Na2AgCl3 (Immm), +2% biaxial strain in the (001) plane by r²SCAN+rVV10 -> volume per atom 21.7 Å3/atom